Simulation summary

luzonite Ga3AlAs4 (P-43m), Cu on Ga's site, an ordered alloy by DFT-HSE06 (remark: may be too deep; this method missed its lab check on levels) -> zero-phonon line for electron capture in charge state -1 0.95 eV, Franck–Condon shift for electron capture at charge -1 0.17 eV, average phonon energy for electron capture in charge state -1 24 meV, S (Huang–Rhys, lower bound) for e⁻ capture at q = -1 6.9, classical barrier for nonradiative electron capture in the -1 charge state 0.93 eV, peak photon energy emitted if electron capture by the -1 charge state is radiative 0.79 eV
OH-terminated α-cristobalite SiO2(101) with 4.9 single Si-OH groups per nm², band of the rock of CH3 bonded to C (mixed with the Hf-N stretch of N bonded to two C and Hf; symmetric N-C stretch of CH2 bonded to C and N; the 5th highest in wavenumber of 7 such; one mode per cell) at the reacting site after the step O-H* + Hf(NEt2)4 → O-Hf(NEt2)3* + HNEt2, 1.6 nm² surface cell by r²SCAN+rVV10 (remark: such values missed their lab check in r2SCAN+rVV10; the product may have lower forms) -> band position (harmonic approximation) 598 cm-1, harmonic wavenumber ν̃ of the deuterated analogue (D instead of H) 510 cm-1
gaseous InMe3(PMe3), name: trimethyl(trimethylphosphine)indium by binary-encounter-Bethe (BEB) theory on Hartree-Fock orbitals with an ωB97M-V threshold (remark: this method missed its lab check) -> peak total electron-impact ionisation cross-section 25.9 Å²
chlorine-terminated monoclinic HfO2(-111) with 2.3 terminal and 6.9 bridging Cl atoms per square nanometre, surface Hf atom (bonded to 5 O and Cl, and to F of the adsorbate; 2.8 Å below the adsorbate-free surface's top heavy atom) beside reacted HF (split into F (on Hf) and H (on Cl)), 0.76 nm⁻² coverage by r²SCAN on r²SCAN+rVV10 geometries (remark: other products may be lower) -> Bader effective charge of hafnium in the ground state 2.60 e, net Bader charge of the core-ionized hafnium atom, core-hole charge included 2.74 e
cubic diamond (C), substitutional Te atom (Te_C), net charge +1, 1 unpaired e⁻, 1E20 defects/cc, free-carrier scattering omitted by HSE06 (partly with r²SCAN force constants) + T-matrix and Boltzmann transport (remark: the same calculation in r2SCAN missed its lab check on dopants that give free carriers; leaves out scattering by the defect's spin or reorientation; from a small supercell, whose images affect the defect strongly) -> mode-averaged phonon scattering rate at 4 THz due solely to defect-induced mass disorder 7.1 ns⁻¹, mode-averaged phonon scattering rate at 6 THz due solely to defect-induced mass disorder 140 ns⁻¹, mode-averaged phonon scattering rate at 8 THz due solely to defect-induced mass disorder 890 ns⁻¹, mode-averaged phonon scattering rate at 12 THz due solely to defect-induced mass disorder 100 ns⁻¹, mode-averaged phonon scattering rate at 16 THz due solely to defect-induced mass disorder 60 ns⁻¹, mode-averaged phonon scattering rate at 24 THz due solely to defect-induced mass disorder 75 ns⁻¹
Hf on Zr's site in amorphous Ni50Zr50, mean over sites by DFT-r2SCAN (remark: this method missed its lab check; a learned potential made the glass; only 2 sites gave a value; sites were chosen for an easy hop of the host's atom) -> ΔE_a vs Zr self-diffusion, vacancy hop (barrier difference − binding) 0.11 eV
Σ3 (112) symmetric tilt grain boundary about [1-10] in b.c.c. W, loaded normal to the GB at 0 K, lateral dimensions fixed, 20-site bicrystal, minimum width 2.7 Å, GB spacing 13 Å, 450 eV cutoff, strain relative to the clean bicrystal length, tension positive by DFT-r2SCAN -> normal stress σ_n (ε = 0%) 0.2 GPa, normal stress σ_n (ε = 3%) 13.7 GPa, normal stress σ_n (ε = 6%) 24.2 GPa, normal stress σ_n (ε = 9%) 32.4 GPa, normal stress σ_n (ε = 12%) 37.9 GPa, normal stress σ_n (ε = 15%) 42.3 GPa
interstitial H near the interface of Al2O3 on In-terminated InAs(001), 7.1 Å into the InAs from interface 1, the upper cation-terminated (001) face of InAs against Al2O3, bonded to 1 As at charge +1, bonded to 1 In at charge -1 by DFT-r2SCAN (remark: one site in one model; one charge is only metastable; the same calculation in HSE06 missed its lab check) -> +1/0 trap level above the InAs valence band edge 1.09 eV
Cu (Fm-3m), Co-Ti complex formed by replacing two Cu atoms with one Co and one Ti, 108-site cell, d_pair = 4.39 Å, site-to-site distance 4.37 Å, 2 host neighbors in common by DFT-r2SCAN -> change in relaxation volume upon pair formation -0.2 Å3, maximum host-atom displacement 0.04 Å, Co Bader charge 0.19 e, closest Co-Cu contact 2.52 Å, distance of the cobalt atom from its nominal lattice position 0.01 Å, Ti Bader charge 1.39 e
h-BN (P63/mmc), Al on B's site, net spin 1 μB at charge -1 and 0 μB at charge -2 by HISS (remark: one charge is never the lowest (negative U); such values missed their lab check) -> PL band width W(0 K) for hole capture by the -2 state 0.64 eV
aqueous conversion of [Bi(CH3N5)2(OH)2(H2O)]⁺ (roughly square pyramidal, singlet, ligand bound by 2 ring N, protonated at ring N ×2) to [Bi(CH2N5)(CH3N5)(OH)(H2O)3]⁺ (octahedral, singlet, ligand bound by 2 ring N, protonated at ring N), balanced by liquid water; ligand, in any protonation state: 5-aminotetrazolate by PBE0-D3(BJ)/SMD//B3LYP-D4 with no outer waters (remark: not checked against measurements) -> ΔG° at 25 °C 13.4 kJ/mol
a Si dangling bond (backed by three N) near the interface of Si3N4 on the polar faces of GaN, 1.0 Å into the amorphous Si3N4 from interface 2, the N face, (000-1), of GaN against Si3N4, total charge 0, reaction: Si• + HF → Si-F + H by DFT-HSE06 (remark: one path at one site in one model; the released atom ends up bonded, not free; the top is that of the reactants' approach, before the bond breaks; not checked against measurements) -> relative energy of the transition state (zero: separated neutral dangling bond and HF gas molecule) 0.18 eV
glassy In2O3, O atom (bonded to 4 In; 3.02 Å from the defect) at an O vacancy (charge 0; the missing O was bonded to 4 In; nearest metals In at 2.0 Å, In at 2.2 Å, In at 2.5 Å, In at 2.5 Å and In at 3.4 Å) by DFT-r2SCAN (remark: not checked against measurements; a learned potential made the glass; it may ionize in a larger cell; with the core hole its sign may differ) -> O 1s binding energy shift in the initial-state approximation, relative to the O mean in the pristine film 0.37 eV, defect-induced initial-state shift in the O 1s binding energy of the same atom 0.11 eV
amorphous ternary oxide containing gallium and zinc in a mole ratio of 2 to 1, O atom (neighbours Ga at 1.84 Å (which has 4 O), Ga at 1.95 Å (3 O), Zn at 2.03 Å (4 O), Zn at 2.38 Å (5 O); 3.26 Å from the defect) at an O vacancy (charge 0; the missing O was bonded to 2 Ga and 1 Zn; nearest metals Ga at 1.5 Å, Ga at 1.5 Å, Zn at 2.3 Å, Ga at 2.9 Å and Ga at 3.3 Å), broadening of 1 eV, energy axis shifted so the ZnO peak matches experiment by r²SCAN with half a core hole (remark: not checked against measurements; a learned potential made the glass) -> O K-edge absorption cross section at the 1st of 3 peaks 0.97 Mb, maximum cross-section σ_max of O K-edge absorption peak 2 of 3 1.11 Mb, σ_peak (O K-edge XAS, peak 3 of 3) 0.44 Mb
zincblende GaAs (F-43m), complex of a Si-on-As substitution and an As vacancy defect (Si_As–Vac_As), charge -1, spin 1/2, about C1 symmetry, nucleus: Ga with 4 As at 2.44 to 2.46 Å, 4.12 Å from the atom with the most spin by PBEsol on HSE06 geometries (remark: this charge is never the stable one; the isotropic part lacks core polarization) -> isotropic hf interaction constant a of ⁶⁹Ga 154 MHz, ⁶⁹Ga anisotropic hyperfine parameter b (A∥ = a + 2b) 5.10 MHz
elementary step CH2NH2* + * → CH2* + NH2* on Al-terminated NiAl(100) by r²SCAN+rVV10//rev-vdW-DF2 (remark: not checked against measurements) -> ΔE_r (each adsorbed species calculated separately) -1.26 eV
gaseous ScCl3(py), name: trichloro(pyridine)scandium by B2GP-PLYP-D3(BJ)//ωB97X-D3(BJ) (remark: not checked against measurements) -> ionization energy without geometry relaxation 10.52 eV, adiabatic ionisation energy 9.73 eV, vertical EA 0.85 eV, adiabatic electron affinity E_ea 1.35 eV, anion vertical detachment energy 1.67 eV
N_O centre near the interface of Al2O3-capped Al0.25Ga0.75N(0001), interface 2, Al0.25Ga0.75N (000-1) (N face)/amorphous Al2O3, d = 1.7 Å into the Al2O3, site bonded to 3 Al atoms by DFT-r2SCAN (remark: one site in one model; includes a wider rearrangement of the stack; not converged with the cell's size; the same calculation in HSE06 missed its lab check) -> defect effective U parameter centered on charge state +1 -0.83 eV
uncovered (111) face of CoSi2 with a terminal silicon–cobalt–silicon trilayer, N atom (in C2H6N; bonded to 2 C, and to Si of the surface) of reacted Ta(NMe2)5 (split into C8H24N4Ta (on Co and Si) and C2H6N (on Si)), 0.91 nm⁻² coverage by r²SCAN ΔSCF on r²SCAN+rVV10 geometries (remark: not checked against measurements; other products may be lower) -> core-level N 1s binding-energy shift (relative to N bonded to 2 C and Ta in gaseous Ta(NMe2)5, a mean over 5 such atoms, after adding the adsorbate-free surface's work function) 0.42 eV, initial-state part of the N 1s shift (relative to N bonded to 2 C and Ta in gaseous Ta(NMe2)5, a mean over 5 such atoms, after adding the adsorbate-free surface's work function) 2.28 eV, final-state (screening) part of the N 1s shift (relative to N bonded to 2 C and Ta in gaseous Ta(NMe2)5, a mean over 5 such atoms, after adding the adsorbate-free surface's work function) -1.86 eV
reaction ZrCp2Cl* → ZrCpCl* + (Cp)* on Al-terminated D023-ZrAl3(110) by harmonic transition-state theory on r²SCAN+rVV10//rev-vdW-DF2 (remark: the same calculation in rev-vdW-DF2 missed its lab check on barriers; the barrier may be far too high, as the path may not begin at the reactant's lowest pose) -> log10 of the rate constant of the forward reaction in s⁻¹ at 200 °C 5.6, log10 of the rate constant of the forward reaction in s⁻¹ at 300 °C 6.9, log10 of the rate constant of the forward reaction in s⁻¹ at 400 °C 7.9, log10 of the backward rate constant in site⁻¹ s⁻¹ at 300 °C and unit coverages 3.4
Ge (Fd-3m), substitutional Se on the Ge site at the 30° Shockley partial dislocation, Burgers vector 1/6⟨112⟩, line along ⟨110⟩, glide plane (111), core structure: glide set, with its core atoms paired along the line, one defect per 16.1 Å of line by DFT-r2SCAN -> d_NN(Se), bulk, q = +1 2.62 Å, net charge on the selenium atom from Löwdin population analysis, for the bulk defect with total charge +1 0.03 e, local magnetic moment of Se in the bulk host, charge state +1 (Hirshfeld partitioning) 0.04 μ_B
amorphous multicomponent oxide with In, Ga and Zn cations in a mole ratio of 3:2:1, O atom (bonded to 2 In and 1 Ga at 1.82 to 2.22 Å), defect-free, melt-quenched sample 7 by r²SCAN with semicore states (remark: such values missed their lab check; a learned potential made the glass; the sign means little, as η is near 1) -> NQCC C_Q for ¹⁷O -4.93 MHz
Li-Hf codoped zincblende GaN with 4.17% and 8.33% of the cations replaced, respectively, stress-free, Ga42Hf4Li2N48 SQS supercell, one configuration by DFT-PBEsol (remark: the same calculation in HSE06 missed its lab check) -> theoretical E_gap (counting any defect levels) 1.2 eV
AlN (hexagonal, P63mc) with 2.78% Sb occupancy on the N site (1.3×10²¹ cm⁻³), periodic charge-neutral doping, pristine r2SCAN lattice constants, SOC not included by HSE06 on r²SCAN geometries (remark: this method missed its lab check; other states lie between the host-like edges) -> theoretical E_g(doped) − E_g(undoped), taken between host-like band edges 0.074 eV